Calculated properties

Crystal & Case & Theory & Remark & Passivation reaction energy (negative if exothermic) exchanging atoms with F2 molecules (Fermi level at mid-gap of GaN) [eV] & Passivation reaction energy (negative if exothermic) from 2 HF, releasing H2 (Fermi level at mid-gap of GaN) [eV] \\
\hline
an O vacancy with added 2 F near the interface of Al2O3 on GaN(0001) & 0.8 Å into the amorphous Al2O3 from interface 1, the Ga face, (0001), of GaN against Al2O3 & r2SCAN & one site in one model; a lower structure may be missing; not checked against measurements & -8.69 & -3.05 \\